First-principles data

Calculations on tetragonal MoRhCo6 (P4/mmm, #123) with OFR2 yield an atomic volume of 11.2 A^3/atom. With TASK, we obtain for trigonal In5Ga3Te4Se4 (P3m1, #156) (remark: doubtful: the cell may not be fully relaxed) a calculated band-gap energy of 0.89 eV. With r2SCAN, we obtain for In2GaP2As (Imm2) a unit-cell edge length a of 4.099 Å, a b-axis lattice constant of 4.116 Å, a c lattice constant of 17.57 Å, a calculated density of 4.889 g/cm3 and an average nearest-neighbor distance of 2.490 Å. With PBEsol+DMFT, we obtain for CoPd3Ni4 (P4/mmm) a maximum long-time d-shell magnetic moment in the paramagnetic phase of 1.560 μ_B, a largest instantaneous d-shell magnetic moment of 1.880 μ_B and a quasiparticle mass enhancement of 3.058. With rev-vdW-DF2, we obtain for trigonal HfTi2Te6 (P-31m, #162) (-2.4% equibiaxial strain in (0001)) (remark: doubtful) an elastic strain energy of 8.969 meV per atom. Calculations on tetragonal La2ScInN (P4/mmm, #123) with r2SCAN yield a C33 of 133.0 GPa, a C44 of 58.15 GPa, a polycrystalline Poisson's ratio ν (Hill average) of 0.259, a speed of sound (longitudinal, polycrystalline) of 4.702 km s⁻¹, a polycrystalline transverse sound velocity of 2.680 km s⁻¹ and an elastic Debye temperature θD of 306.4 K. With HSE06, we obtain for tetragonal Ag2ZnF4 (I4/mmm, #139) a calculated density of 5.916 g/cm3, an average nearest-neighbor distance of 2.098 Å, a unit-cell edge length a of 4.047 Å, a c lattice constant of 12.24 Å and an average distance from the Ag site to its 9 nearest neighbors of 2.736 Å. With MACE-MPA-0 (machine-learned potential), we obtain for tetragonal Mg2HfGa (P4/mmm, #123) a frequency of the lowest Γ-point optical mode (negative values denote imaginary frequencies) of 118.7 1/cm.